Compound & Symmetry & System & Theory & Remark & Result \\
\hline
NbNi2Al & P4/mmm & - & rSCAN & - & density of states within about 0.2 eV of the Fermi level 0.653 states/eV per atom \\
Nb3Ru3Ga2 & R3m & - & optB88-vdW & - & density of states within about 0.2 eV of the Fermi level 0.758 states/eV per atom \\
BaMgCu2P2 & P-3m1 & - & rSCAN & - & density of states within about 0.2 eV of the Fermi level 0.078 states/eV per atom \\
Cs$_2$KVCl$_6$ & Fm$\bar{3}$m & - & MS2 & doubtful: the average over energy may be far from the value at the Fermi level itself, and can even change the other way & density of states within about 0.2 eV of the Fermi level 0.797 states/eV per atom \\
RuSe$_2$ & P4$_2$/mnm & - & LAK & doubtful: the average over energy may be far from the value at the Fermi level itself, and can even change the other way & density of states within about 0.2 eV of the Fermi level 0.532 states/eV per atom \\
Cr$_3$GeP & Cmcm & - & DFT (PBEsol) & - & density of states within about 0.2 eV of the Fermi level 1.016 states/eV per atom \\
Rb4PtAs2 & R-3m & at 3 GPa & DFT-LDA & - & density of states within about 0.2 eV of the Fermi level 0.796 states/eV per atom \\
CrB-type MnB & - & -0.8% biaxial strain in the (010) plane & DFT (PBEsol) & - & density of states within about 0.2 eV of the Fermi level 0.651 states/eV per atom; mean Fermi velocity 2.619 10⁵ m/s; spin polarisation near the Fermi level 20.23 %; largest spin moment on one atom 1.555 μB; energy relative to the unstrained cell 1.874 meV/atom; mean in-plane stress, positive in tension -4.451 GPa \\
Ce$_2$O$_3$ & P$\bar{3}$m1 & -3% biaxial strain in the (11-20) plane & r2SCAN meta-GGA & - & density of states within about 0.2 eV of the Fermi level 1.249 states/eV per atom; spin polarisation near the Fermi level 99.85 %; largest spin moment on one atom 0.925 μB \\
MoP$_2$ & Cmc2$_1$ & +1.6% biaxial strain in the (001) plane, other dimensions held & r2SCAN meta-GGA & - & density of states within about 0.2 eV of the Fermi level 0.172 states/eV per atom; energy relative to the unstrained cell 10.28 meV/atom; mean in-plane stress, positive in tension 6.686 GPa \\
Ru$_5$Mo$_3$ & P4/mmm & - & DFT-LDA & doubtful & density of states within about 0.2 eV of the Fermi level 1.134 states/eV per atom \\
Ti3Sn & Cmcm & -1.5% biaxial strain in the (001) plane & r2SCAN+D3(BJ) & - & density of states within about 0.2 eV of the Fermi level 0.841 states/eV per atom; energy relative to the unstrained cell 6.702 meV/atom; mean in-plane stress, positive in tension -4.251 GPa \\
CdSnS & P3m1 & +2.4% biaxial strain in the (0001) plane, other dimensions held & mTASK & - & density of states within about 0.2 eV of the Fermi level 0.260 states/eV per atom; mean Fermi velocity 6.949 10⁵ m/s \\
TiCrP & P$\bar{6}$2m & +2.4% biaxial strain in the (0001) plane, other dimensions held & MS-B86bl & - & density of states within about 0.2 eV of the Fermi level 0.533 states/eV per atom; energy relative to the unstrained cell 21.62 meV/atom; mean in-plane stress, positive in tension 10.99 GPa \\
CoNiCu & P3m1 & - & r2SCAN meta-GGA & - & density of states within about 0.2 eV of the Fermi level 0.903 states/eV per atom; mean Fermi velocity 3.488 10⁵ m/s; spin polarisation near the Fermi level -68.42 %; largest spin moment on one atom 1.942 μB; energy relative to the P4/nmm structure 50.38 meV/atom \\
CoNiAs & F-43m & - & r2SCAN meta-GGA & - & density of states within about 0.2 eV of the Fermi level 0.746 states/eV per atom; mean Fermi velocity 3.143 10⁵ m/s; shear modulus (Hill average) 50.28 GPa; Young's modulus (Hill average) 138.2 GPa; elastic constant C44 78.53 GPa; Poisson's ratio (Hill average) 0.374 \\